formula & space group & theory & remark & heat of formation [eV per atom] \\
\hline
hexagonal TaSn3Se6Te2 & P-6m2, #187 & HSE06+D3(BJ) & doubtful: it includes the strain energy of another functional's geometry & -0.19 \\
LiMn2Rh3 & P4/mmm & DFT (LDA) & doubtful: it includes the strain energy of another functional's geometry & 0.05 \\
monoclinic Lu6CN2 & C2/m, #12 & optB88-vdW & doubtful: it includes the strain energy of another functional's geometry & -1.05 \\
rhombohedral ScInGaAlO6 & R3, #146 & MS1 & - & -2.51 \\